Relaxed structures from a DFT study of these cases:
- an O vacancy with added 2 F near the interface of Al2O3 on GaN(0001)
- an O vacancy near the interface of Al2O3 on GaN(0001)

They can include metastable forms and reference structures, such as a clean host or a free molecule. Learned potentials proposed many of the starting structures, and made any amorphous part.

A periodic cell (Al52F2Ga75H4N75O78), relaxed in r2SCAN:
286
Lattice="11.4785 0 0 -0.4415 11.47 0 -0.3313 -0.3754 23.6772" pbc="T T T"
N 7.847 5.408 0.002
N 0.796 10.079 0.042
N 2.52 4.006 0.098
N 10.958 4.784 0.088
N 6.944 8.532 0.137
N 0.33 1.672 0.183
N 8.734 2.381 0.154
N 4.733 6.261 0.167
N 3.888 9.37 0.213
N 6.523 0.148 0.262
N 1.689 7.057 0.274
N 10.045 7.791 0.255
N 9.151 10.837 0.268
Ga 5.137 1.46 0.687
Ga 2.145 2.192 0.705
Ga 10.48 3.009 0.745
Ga 7.341 3.673 0.694
Ga 6.556 6.694 0.728
Ga 4.303 4.46 0.758
Ga 1.205 5.242 0.801
Ga 9.566 5.959 0.765
Ga 3.471 7.567 0.828
Ga 0.337 8.341 0.834
Ga 2.525 10.627 0.765
Ga 10.958 11.318 0.787
Ga 8.301 0.664 0.878
Ga 8.694 9.034 0.861
Ga 5.65 9.805 0.862
N 5.178 1.423 2.673
N 2.107 2.191 2.675
N 10.5 2.96 2.708
N 7.39 3.698 2.684
N 4.306 4.476 2.717
N 1.22 5.252 2.748
N 9.604 5.993 2.732
N 6.533 6.763 2.702
N 2.533 10.613 2.724
N 10.945 11.361 2.734
N 8.286 0.658 2.796
N 3.434 7.551 2.764
N 0.345 8.318 2.769
N 8.72 9.062 2.789
N 5.644 9.832 2.783
Ga 5.633 3.197 3.341
Ga 7.838 5.477 3.349
Ga 6.502 0.167 3.38
Ga 3.423 0.926 3.353
Ga 0.345 1.685 3.353
Ga 8.731 2.46 3.365
Ga 2.541 3.967 3.36
Ga 10.934 4.734 3.38
Ga 4.765 6.261 3.351
Ga 1.667 7.031 3.393
Ga 10.053 7.776 3.381
Ga 6.959 8.539 3.398
Ga 3.859 9.343 3.384
Ga 0.785 10.099 3.404
Ga 9.18 10.852 3.399
N 6.514 0.167 5.325
N 3.42 0.925 5.31
N 0.344 1.679 5.315
N 8.741 2.453 5.324
N 5.64 3.21 5.299
N 2.538 3.971 5.32
N 10.939 4.734 5.337
N 7.846 5.5 5.304
N 4.76 6.278 5.307
N 1.662 7.03 5.342
N 10.06 7.789 5.334
N 6.966 8.569 5.342
N 3.863 9.345 5.331
N 0.78 10.093 5.348
N 9.185 10.861 5.346
Ga 7.407 3.722 5.948
Ga 4.312 4.488 5.925
Ga 6.53 6.778 5.948
Ga 8.289 0.665 5.959
Ga 5.182 1.434 5.954
Ga 2.099 2.191 5.975
Ga 10.507 2.949 5.977
Ga 1.221 5.248 5.985
Ga 9.608 6.008 5.962
Ga 3.43 7.552 5.951
Ga 0.341 8.307 5.985
Ga 8.745 9.072 5.972
Ga 5.634 9.852 5.959
Ga 2.54 10.618 5.978
Ga 10.947 11.374 5.993
N -0.073 -0.103 7.95
N 8.294 0.659 7.912
N 5.174 1.442 7.899
N 2.096 2.192 7.937
N 10.519 2.942 7.94
N 7.416 3.729 7.899
N 4.313 4.504 7.87
N 9.608 6.011 7.913
N 6.542 6.803 7.892
N 3.426 7.564 7.9
N 0.347 8.304 7.94
N 8.766 9.08 7.922
N 5.633 9.87 7.906
N 2.533 10.621 7.927
N 1.217 5.251 7.959
Ga 8.738 2.441 8.539
Ga 5.636 3.227 8.501
Ga 2.571 3.971 8.543
Ga 4.769 6.293 8.487
Ga 6.98 8.606 8.513
Ga 3.863 9.355 8.539
Ga 6.512 0.193 8.551
Ga 3.422 0.925 8.586
Ga 0.35 1.662 8.63
Ga 10.905 4.739 8.576
Ga 7.843 5.518 8.553
Ga 1.677 7.048 8.573
Ga 10.066 7.778 8.582
Ga 0.79 10.075 8.612
Ga 9.195 10.871 8.574
N 5.636 3.254 10.426
N 4.784 6.321 10.409
N 6.994 8.662 10.444
N 6.489 0.246 10.498
N 3.401 0.927 10.543
N 8.742 2.447 10.479
N 2.603 3.974 10.507
N 7.817 5.531 10.516
N 10.073 7.75 10.538
N 3.855 9.373 10.48
N 9.221 10.884 10.521
N 0.35 1.637 10.63
N 10.878 4.741 10.552
N 1.7 7.028 10.559
N 0.805 10.018 10.578
Ga 7.397 3.717 11.044
Ga 1.226 5.216 11.002
Ga 10.476 2.927 11.139
Ga 4.381 4.557 11.064
Ga 6.514 6.866 11.069
Ga 3.492 7.585 11.086
Ga 8.778 9.108 11.087
Ga 5.637 9.919 11.053
Ga 8.281 0.663 11.175
Ga 5.153 1.522 11.164
Ga 2.127 2.215 11.213
Ga 0.342 8.237 11.248
Ga 2.542 10.613 11.207
Ga 9.537 6.017 11.267
Ga -0.508 11.273 11.291
H 8.306 0.599 12.708
O 1.099 5.045 12.836
O 6.593 7.392 12.833
O 4.814 1.95 12.936
O 7.329 3.39 12.872
O 4.78 4.791 12.906
O 3.887 7.511 12.889
O 9.087 8.974 12.919
O 5.35 9.996 12.87
O 1.837 2.475 13.056
O 10.395 3.019 13.079
O 9.034 6.138 13.127
O -0.242 10.733 13.091
O 2.568 10.851 13.094
O 0.231 7.873 13.164
Al 5.614 3.328 13.734
Al 8.15 7.686 13.657
Al 0.504 3.609 13.788
Al 5.303 8.383 13.802
Al 8.732 2.924 13.887
Al 4.029 6.069 13.919
Al 0.841 6.396 13.937
Al 4.186 10.897 13.924
Al 10.584 9.227 14.059
Al 1.142 11.171 14.301
Al 2.832 2.437 14.546
O 8.657 1.345 14.736
O -0.297 5.256 14.824
O 2.428 6.212 14.761
Al 9.338 5.743 14.898
O 6.978 8.626 14.856
O 5.541 0.483 14.997
O 4.122 3.63 14.987
O 4.263 9.429 14.966
O 5.093 6.859 15.058
O 9.647 7.62 15.102
O 0.419 0.813 15.166
O 3.04 0.781 15.221
O 6.66 3.007 15.221
O 8.995 4.025 15.2
O 0.713 9.657 15.225
O 9.45 10.256 15.214
Al 10.147 0.516 15.358
O 1.34 3.184 15.375
Al 7.029 1.195 15.568
O 7.545 5.949 15.663
Al 7.969 9.649 15.945
Al 6.507 7.324 16.123
Al 7.483 4.231 16.313
Al 4.506 0.866 16.479
Al 2.423 6.504 16.512
Al 0.613 1.995 16.637
Al -0.165 5.062 16.626
O 7.265 11.109 16.551
Al 4.372 3.991 16.716
Al 4.069 9.178 16.657
O 10.319 1.456 16.831
O 2.58 8.236 16.83
O 0.754 6.476 16.913
Al 0.978 9.141 16.883
O 9.741 5.836 17.017
Al 9.626 7.611 17.004
O 7.983 8.282 17.093
O 6.164 1.475 17.181
O 3.834 2.395 17.26
O 5.337 8.077 17.342
O 5.944 4.542 17.387
O 3.263 5.238 17.401
O 10.773 8.888 17.428
O 3.987 10.785 17.437
O -0.047 3.573 17.543
O 8.523 3.831 17.8
Al 9.593 2.475 18.044
Al 7.16 0.408 18.054
O 1.53 1.42 18.098
O 1.585 9.914 18.433
O 8.505 1.198 18.777
Al 9.084 5.368 18.762
Al 3.274 2.338 18.931
O 9.72 7.224 19.084
Al 5.059 7.711 19.054
Al 10.259 9.283 19.117
Al 1.516 0.004 19.189
Al 5.882 4.648 19.219
O 5.888 10.88 19.241
O -0.636 11.009 19.248
O 2.138 3.708 19.307
Al 4.076 10.697 19.334
Al 0.322 3.47 19.43
Al 2.943 5.341 19.362
O 4.662 6.041 19.415
O 1.743 6.693 19.407
O 3.752 8.866 19.388
O 8.672 10.106 19.404
O 10.622 2.154 19.486
O 3.389 0.639 19.598
O 10.706 4.968 19.582
Al 1.964 8.5 19.619
Al 9.882 0.491 19.674
O 4.805 3.264 19.675
O 7.545 5.121 19.775
Al -0.091 6.702 19.823
Al 7.072 9.773 19.885
O 6.435 8.183 19.982
O 0.161 8.55 20.008
O 1.56 -0.241 21.121
O 0.569 3.622 21.311
O 3.037 5.153 21.292
O 3.97 10.661 21.331
O 9.349 0.549 21.408
O 6.896 2.592 21.417
O 2.035 8.701 21.447
O 9.191 3.515 21.538
O 5.743 4.819 21.53
O 3.4 2.312 21.573
Al 5.177 3.022 21.58
Al 7.602 4.525 21.599
O -0.266 6.463 21.599
F 8.122 7.72 21.631
Al 3.143 0.486 21.676
F 9.041 5.763 21.73
O 10.102 9.271 21.728
O 7.094 9.969 21.654
Al 10.613 4.592 21.832
O 4.762 7.7 21.755
Al 0.479 9.617 21.756
Al 2.228 3.672 21.894
Al 6.486 8.275 21.917
Al 8.457 2.003 21.962
Al 4.452 5.94 21.985
Al 3.617 9.061 22.043
Al 9.807 7.461 22.1
Al 8.762 10.401 22.124
H -0.008 1.284 22.838
H 6.244 -0.297 22.921
H 1.302 6.698 22.93
N 3.074 0.505 23.653
N 5.241 2.836 23.654

A periodic cell (Al52F2Ga75H4N75O78), relaxed in r2SCAN:
286
Lattice="11.4785 0 0 -0.4415 11.47 0 -0.3313 -0.3754 23.6772" pbc="T T T"
N 0.802 10.079 0.043
N 8.712 2.392 0.137
N 2.517 4 0.09
N 10.936 4.775 0.052
N 6.945 8.547 0.145
N 0.327 1.671 0.178
N 4.745 6.252 0.15
N 3.891 9.361 0.208
N 6.52 0.151 0.261
N 1.689 7.051 0.27
N 10.054 7.803 0.261
N 9.152 10.847 0.273
Ga 5.144 1.467 0.686
Ga 2.143 2.188 0.699
Ga 10.461 3.002 0.723
Ga 7.337 3.691 0.68
Ga 6.547 6.72 0.74
Ga 4.301 4.459 0.751
Ga 1.192 5.234 0.777
Ga 9.578 5.972 0.764
Ga 3.475 7.556 0.814
Ga 0.349 8.343 0.84
Ga 2.532 10.624 0.763
Ga 10.961 11.321 0.788
Ga 8.293 0.676 0.874
Ga 8.696 9.046 0.866
Ga 5.647 9.816 0.86
N 5.178 1.429 2.675
N 2.106 2.191 2.671
N 10.496 2.962 2.694
N 7.389 3.713 2.671
N 4.302 4.481 2.713
N 1.214 5.251 2.731
N 9.604 5.998 2.726
N 6.531 6.771 2.705
N 2.536 10.614 2.723
N 10.947 11.363 2.734
N 8.284 0.665 2.795
N 3.436 7.55 2.755
N 0.349 8.321 2.773
N 8.721 9.068 2.792
N 5.643 9.838 2.783
Ga 0.343 1.69 3.346
Ga 5.632 3.205 3.334
Ga 7.839 5.485 3.347
Ga 6.501 0.173 3.38
Ga 3.423 0.93 3.35
Ga 8.728 2.468 3.357
Ga 2.538 3.97 3.351
Ga 10.933 4.734 3.372
Ga 4.763 6.263 3.351
Ga 1.668 7.028 3.385
Ga 10.055 7.781 3.38
Ga 6.958 8.548 3.399
Ga 3.859 9.342 3.38
Ga 0.788 10.104 3.404
Ga 9.18 10.86 3.398
N 6.514 0.171 5.326
N 3.42 0.929 5.308
N 0.344 1.684 5.31
N 8.739 2.459 5.318
N 5.641 3.215 5.294
N 2.537 3.975 5.314
N 10.939 4.737 5.331
N 7.847 5.506 5.302
N 4.76 6.281 5.306
N 1.663 7.031 5.337
N 10.061 7.793 5.333
N 6.967 8.575 5.342
N 3.863 9.346 5.329
N 0.782 10.097 5.348
N 9.185 10.866 5.346
Ga 7.407 3.727 5.945
Ga 4.312 4.491 5.922
Ga 6.531 6.783 5.947
Ga 3.43 7.555 5.949
Ga 11.39 -0.092 5.991
Ga 8.289 0.671 5.957
Ga 5.182 1.44 5.951
Ga 2.099 2.194 5.971
Ga 10.506 2.953 5.973
Ga 1.221 5.25 5.981
Ga 9.609 6.011 5.96
Ga 0.343 8.31 5.982
Ga 8.746 9.077 5.971
Ga 5.634 9.856 5.958
Ga 2.542 10.621 5.978
N -0.072 -0.099 7.949
N 8.295 0.663 7.911
N 5.174 1.446 7.897
N 2.097 2.196 7.935
N 10.52 2.945 7.938
N 7.417 3.733 7.896
N 4.313 4.507 7.868
N 9.609 6.014 7.912
N 6.543 6.807 7.891
N 3.427 7.568 7.899
N 0.349 8.307 7.939
N 8.768 9.084 7.922
N 5.634 9.873 7.906
N 2.534 10.625 7.927
N 1.218 5.254 7.956
Ga 8.739 2.445 8.538
Ga 5.637 3.231 8.5
Ga 2.572 3.974 8.542
Ga 4.77 6.296 8.486
Ga 6.981 8.609 8.512
Ga 3.864 9.358 8.539
Ga 6.513 0.197 8.55
Ga 3.423 0.929 8.586
Ga 0.351 1.666 8.629
Ga 10.906 4.742 8.574
Ga 7.845 5.522 8.552
Ga 1.678 7.051 8.572
Ga 10.068 7.782 8.581
Ga 0.792 10.079 8.612
Ga 9.196 10.875 8.573
N 5.638 3.258 10.426
N 4.786 6.324 10.409
N 6.996 8.665 10.445
N 6.491 0.249 10.497
N 3.402 0.93 10.544
N 8.743 2.45 10.478
N 2.604 3.977 10.507
N 7.819 5.534 10.515
N 10.075 7.753 10.538
N 3.857 9.376 10.482
N 9.223 10.888 10.521
N 0.352 1.641 10.631
N 10.88 4.743 10.552
N 1.702 7.031 10.559
N 0.806 10.022 10.579
Ga 7.398 3.72 11.046
Ga 1.228 5.219 11.002
Ga 10.476 2.93 11.14
Ga 4.383 4.56 11.064
Ga 6.517 6.869 11.069
Ga 3.495 7.587 11.087
Ga 8.781 9.112 11.087
Ga 5.639 9.922 11.052
Ga 8.282 0.666 11.174
Ga 5.155 1.525 11.165
Ga 2.129 2.219 11.216
Ga 0.345 8.24 11.248
Ga 2.544 10.616 11.209
Ga 9.539 6.02 11.266
Ga -0.506 11.278 11.293
H 8.307 0.605 12.707
O 1.101 5.05 12.837
O 6.599 7.394 12.833
O 4.818 1.955 12.936
O 7.332 3.395 12.876
O 4.782 4.792 12.906
O 3.89 7.51 12.891
O 9.092 8.978 12.921
O 5.355 9.993 12.871
O 1.838 2.479 13.062
O 10.394 3.024 13.082
O 9.036 6.139 13.128
O -0.238 10.742 13.094
O 2.573 10.85 13.097
O 0.235 7.877 13.165
Al 5.615 3.331 13.736
Al 8.156 7.689 13.658
Al 0.503 3.614 13.789
Al 5.309 8.381 13.803
Al 8.732 2.926 13.892
Al 4.033 6.067 13.921
Al 0.846 6.401 13.939
Al 4.191 10.89 13.925
Al 10.589 9.235 14.061
Al 1.145 11.177 14.307
Al 2.831 2.443 14.555
O 8.654 1.345 14.737
O -0.297 5.26 14.823
O 2.433 6.209 14.765
Al 9.339 5.742 14.897
O 6.983 8.625 14.859
O 5.537 0.485 14.997
O 4.122 3.636 14.992
O 4.272 9.424 14.971
O 5.099 6.856 15.059
O 9.649 7.619 15.104
O 0.418 0.813 15.179
O 3.034 0.784 15.224
O 6.66 3.01 15.227
O 8.998 4.023 15.21
O 0.717 9.659 15.226
O 9.452 10.26 15.22
Al 10.145 0.522 15.365
O 1.335 3.191 15.38
Al 7.026 1.194 15.572
O 7.55 5.948 15.669
Al 7.97 9.651 15.95
Al 6.512 7.322 16.127
Al 7.484 4.233 16.321
Al 4.502 0.861 16.481
Al 2.431 6.501 16.518
Al 0.61 2.004 16.644
Al -0.16 5.066 16.623
O 7.262 11.111 16.552
Al 4.377 3.987 16.726
Al 4.077 9.172 16.662
O 10.314 1.484 16.827
O 2.586 8.233 16.831
O 0.76 6.479 16.91
Al 0.985 9.138 16.882
O 9.748 5.835 17.026
Al 9.631 7.611 17.003
O 7.988 8.283 17.097
O 6.158 1.474 17.184
O 3.824 2.392 17.256
O 5.947 4.543 17.396
O 3.274 5.241 17.417
O 5.341 8.063 17.351
O 10.778 8.887 17.427
O 3.987 10.779 17.437
O -0.04 3.591 17.559
O 8.512 3.843 17.824
Al 7.151 0.406 18.061
O 1.523 1.43 18.109
Al 9.574 2.478 18.055
O 1.588 9.91 18.432
O 8.506 1.188 18.771
Al 9.083 5.384 18.77
Al 3.271 2.333 18.931
O 9.732 7.216 19.089
Al 5.073 7.705 19.068
Al 10.272 9.297 19.112
Al 1.526 0.002 19.19
Al 5.887 4.637 19.23
O 5.89 10.852 19.226
O -0.631 11.022 19.241
O 2.133 3.704 19.32
Al 4.082 10.688 19.339
Al 0.322 3.46 19.428
Al 2.951 5.33 19.373
O 1.743 6.683 19.411
O 3.756 8.852 19.389
O 8.684 10.105 19.405
O 10.604 2.166 19.494
O 4.675 6.034 19.456
O 3.391 0.628 19.588
O 10.681 4.95 19.642
Al 1.968 8.493 19.619
Al 9.883 0.495 19.682
O 4.787 3.268 19.656
O 7.536 5.187 19.789
Al -0.086 6.705 19.839
Al 7.084 9.774 19.888
O 6.45 8.182 19.993
O 0.165 8.556 20.007
O 1.566 -0.251 21.12
O 0.549 3.59 21.316
O 3.049 5.131 21.294
O 3.966 10.637 21.325
O 9.365 0.561 21.414
O 6.704 2.082 21.369
O 2.038 8.685 21.448
O 9.009 3.526 21.53
O 5.785 4.715 21.529
O 3.387 2.288 21.563
Al 5.189 2.906 21.56
Al 7.623 4.732 21.65
O -0.244 6.485 21.609
Al 3.149 0.467 21.679
F 9.094 5.789 21.714
F 8.127 7.705 21.663
O 10.11 9.287 21.731
O 7.111 9.971 21.656
Al 10.572 4.553 21.787
O 4.781 7.671 21.758
Al 0.49 9.615 21.757
Al 8.329 1.956 21.927
Al 2.223 3.653 21.886
Al 6.494 8.29 21.927
Al 4.485 5.895 21.964
Al 3.625 9.034 22.038
Al 9.841 7.495 22.112
Al 8.771 10.421 22.129
H -0.016 1.277 22.834
H 6.24 -0.261 22.918
H 1.292 6.699 22.926
N 3.079 0.502 23.655
N 5.24 2.843 23.66
N 7.515 5.08 23.665

A periodic cell (Al52F2Ga75H4N75O78), relaxed in r2SCAN:
286
Lattice="11.4785 0 0 -0.4415 11.47 0 -0.3313 -0.3754 23.6772" pbc="T T T"
N 3.433 0.918 0.039
N 7.855 5.472 0.004
N 8.756 2.45 0.108
N 2.513 4.013 0.1
N 10.953 4.826 0.085
N 6.973 8.511 0.143
N 3.935 9.388 0.137
N 0.341 1.713 0.205
N 4.732 6.246 0.202
N 1.678 7.093 0.221
N 10.017 7.891 0.161
N 0.867 10.156 0.163
N 6.558 0.194 0.287
N 9.182 10.896 0.273
Ga 5.175 1.498 0.724
Ga 2.157 2.214 0.748
Ga 7.356 3.72 0.681
Ga 9.575 6.049 0.733
Ga 10.48 3.047 0.755
Ga 4.306 4.455 0.776
Ga 1.219 5.274 0.787
Ga 6.546 6.723 0.769
Ga 3.485 7.607 0.789
Ga 0.326 8.384 0.795
Ga 5.685 9.822 0.815
Ga 2.623 10.644 0.809
Ga 8.327 0.734 0.86
Ga 8.679 9.09 0.867
Ga 10.988 11.373 0.852
N 5.193 1.45 2.701
N 2.113 2.212 2.705
N 10.506 2.993 2.711
N 7.403 3.732 2.675
N 4.306 4.489 2.732
N 1.228 5.281 2.731
N 9.611 6.041 2.701
N 6.533 6.784 2.726
N 3.438 7.58 2.738
N 0.344 8.342 2.738
N 8.303 0.696 2.785
N 8.727 9.1 2.79
N 5.662 9.854 2.759
N 2.57 10.633 2.755
N 10.957 11.394 2.774
Ga 7.851 5.506 3.347
Ga 4.759 6.282 3.349
Ga 6.52 0.184 3.373
Ga 3.441 0.951 3.377
Ga 0.351 1.721 3.379
Ga 8.736 2.492 3.373
Ga 5.648 3.225 3.352
Ga 2.543 3.994 3.372
Ga 10.937 4.775 3.367
Ga 1.673 7.063 3.376
Ga 10.059 7.813 3.38
Ga 6.964 8.566 3.399
Ga 3.89 9.357 3.389
Ga 0.807 10.116 3.399
Ga 9.182 10.886 3.411
N 6.524 0.181 5.322
N 3.427 0.943 5.327
N 0.346 1.701 5.329
N 8.743 2.473 5.328
N 5.648 3.228 5.307
N 2.538 3.991 5.327
N 10.94 4.758 5.326
N 7.854 5.519 5.301
N 4.759 6.294 5.305
N 1.664 7.05 5.328
N 10.064 7.811 5.33
N 6.971 8.588 5.342
N 3.876 9.356 5.335
N 0.788 10.107 5.343
N 9.186 10.88 5.354
Ga 4.316 4.505 5.928
Ga 6.532 6.795 5.945
Ga -0.085 -0.083 5.993
Ga 8.291 0.684 5.969
Ga 5.194 1.449 5.959
Ga 2.104 2.208 5.984
Ga 10.508 2.973 5.981
Ga 7.412 3.743 5.955
Ga 1.221 5.27 5.982
Ga 9.611 6.029 5.964
Ga 3.432 7.567 5.952
Ga 0.345 8.323 5.984
Ga 8.747 9.09 5.978
Ga 5.643 9.869 5.967
Ga 2.549 10.629 5.979
N -0.075 -0.097 7.947
N 8.292 0.669 7.921
N 5.179 1.447 7.903
N 2.096 2.199 7.94
N 10.518 2.954 7.94
N 7.415 3.74 7.904
N 4.315 4.51 7.871
N 9.605 6.021 7.913
N 6.541 6.812 7.89
N 3.424 7.572 7.898
N 0.345 8.311 7.936
N 8.763 9.087 7.925
N 5.634 9.881 7.912
N 2.534 10.626 7.926
N 1.214 5.262 7.954
Ga 8.737 2.452 8.544
Ga 5.635 3.232 8.508
Ga 2.571 3.98 8.538
Ga 4.768 6.301 8.486
Ga 6.976 8.613 8.521
Ga 3.865 9.36 8.543
Ga 6.512 0.2 8.569
Ga 3.424 0.929 8.584
Ga 0.347 1.668 8.626
Ga 10.903 4.75 8.579
Ga 7.841 5.528 8.56
Ga 1.676 7.056 8.574
Ga 10.064 7.786 8.586
Ga 0.79 10.081 8.61
Ga 9.193 10.877 8.579
N 5.629 3.246 10.435
N 4.778 6.321 10.405
N 6.484 0.247 10.519
N 3.398 0.919 10.538
N 8.738 2.451 10.481
N 2.6 3.973 10.497
N 7.809 5.53 10.522
N 10.065 7.749 10.537
N 6.982 8.662 10.453
N 3.852 9.369 10.481
N 9.213 10.881 10.524
N 0.342 1.631 10.619
N 10.874 4.743 10.553
N 1.694 7.028 10.557
N 0.798 10.015 10.571
Ga 1.224 5.213 10.995
Ga 10.476 2.925 11.135
Ga 7.388 3.716 11.053
Ga 4.377 4.558 11.06
Ga 6.504 6.864 11.077
Ga 3.486 7.582 11.09
Ga 8.766 9.104 11.093
Ga 5.627 9.918 11.076
Ga 8.281 0.666 11.18
Ga 5.138 1.518 11.181
Ga 2.121 2.208 11.19
Ga 0.334 8.235 11.248
Ga 2.536 10.604 11.203
Ga 9.53 6.018 11.278
Ga -0.514 11.265 11.291
H 8.335 0.62 12.713
O 1.121 5.021 12.826
O 6.569 7.379 12.841
O 7.312 3.346 12.876
O 4.801 4.79 12.89
O 3.867 7.491 12.893
O 9.056 8.952 12.92
O 5.312 9.992 12.889
O 4.76 1.944 12.961
O 1.84 2.439 13.027
O 10.405 2.993 13.073
O 9.025 6.121 13.131
O -0.258 10.693 13.082
O 2.547 10.821 13.081
O 0.208 7.843 13.155
Al 5.606 3.314 13.737
Al 8.128 7.659 13.673
Al 0.526 3.579 13.774
Al 5.275 8.375 13.814
Al 8.738 2.884 13.866
Al 4.017 6.04 13.92
Al 0.837 6.372 13.921
Al 4.143 10.896 13.962
Al 10.553 9.19 14.061
Al 1.126 11.125 14.288
Al 2.877 2.384 14.492
O 8.65 1.328 14.755
O -0.287 5.229 14.809
O 2.411 6.205 14.762
O 4.1 3.657 14.942
Al 9.333 5.729 14.917
O 6.942 8.609 14.862
O 5.552 0.453 15.023
O 4.231 9.412 14.988
O 0.415 0.78 15.149
O 5.057 6.846 15.073
O 9.596 7.623 15.102
O 3.071 0.718 15.194
O 6.611 2.958 15.245
O 8.951 4.008 15.158
O 0.716 9.613 15.216
O 9.439 10.237 15.199
O 1.377 3.137 15.335
Al 10.142 0.489 15.356
Al 7.032 1.16 15.619
O 7.506 5.938 15.648
Al 7.963 9.619 15.93
Al 6.472 7.306 16.138
Al 7.447 4.213 16.266
Al 4.53 0.819 16.514
Al 2.412 6.486 16.512
Al 0.62 1.985 16.592
Al -0.161 5.065 16.609
O 7.28 11.077 16.557
Al 4.343 3.99 16.671
Al 4.076 9.142 16.68
O 10.33 1.423 16.831
O 9.72 5.792 16.905
O 0.737 6.494 16.924
O 2.586 8.208 16.868
Al 0.975 9.075 16.867
Al 9.564 7.575 17.061
O 7.925 8.276 17.106
O 3.844 2.383 17.197
O 6.164 1.383 17.255
O 5.915 4.529 17.343
O 3.217 5.199 17.39
O 5.305 8.024 17.385
O 10.741 8.883 17.366
O -0.037 3.55 17.477
O 4.034 10.729 17.488
O 8.48 3.802 17.751
Al 9.56 2.458 18.001
Al 7.176 0.29 18.107
O 1.528 1.445 18.052
O 1.534 9.874 18.453
Al 9.024 5.31 18.689
O 8.496 1.189 18.75
Al 3.278 2.337 18.864
O 9.567 7.095 18.951
Al 10.433 9.464 19.006
Al 5.033 7.648 19.106
Al 1.615 0.047 19.163
Al 5.857 4.6 19.159
O 8.786 10.137 19.238
O 2.121 3.672 19.315
O 6.029 10.655 19.306
O -0.555 11.136 19.273
Al 0.309 3.465 19.364
O 10.688 4.922 19.442
Al 2.913 5.306 19.379
O 4.631 5.965 19.392
Al 4.132 10.686 19.394
O 3.399 0.65 19.463
O 10.553 2.211 19.493
O 1.687 6.62 19.48
O 3.75 8.829 19.505
Al 9.877 0.521 19.645
O 4.786 3.237 19.642
O 7.5 5.1 19.742
Al -0.255 6.65 19.734
Al 1.9 8.441 19.66
Al 7.309 9.472 19.791
O 0.072 8.407 19.869
O 6.5 7.973 19.97
O 1.557 -0.108 21.185
O 0.52 3.652 21.303
O 3.008 5.105 21.306
O 3.797 10.764 21.26
O 9.286 0.566 21.376
O 6.741 2.135 21.354
Al 5.199 2.915 21.535
O 10.627 6.385 21.475
O 2.028 8.757 21.459
O 8.048 9.078 21.514
O 3.392 2.315 21.581
O 8.979 3.79 21.574
O 5.737 4.71 21.559
Al 7.529 4.9 21.642
F 7.953 6.707 21.712
O 4.74 7.51 21.713
Al 3.117 0.549 21.77
O 10.397 9.429 21.763
F 5.719 9.68 21.832
Al 8.358 2.082 21.902
Al 2.199 3.645 21.891
Al 10.583 4.572 21.867
Al 6.497 8.111 21.899
Al 3.775 9.078 21.914
Al 4.424 5.829 22.024
Al 9.602 7.765 21.994
Al 0.653 9.797 21.951
Al 8.993 10.452 22.144
H 6.233 -0.198 22.946
H 0.02 1.31 22.861
H 1.349 6.742 22.877
N 5.259 2.857 23.673
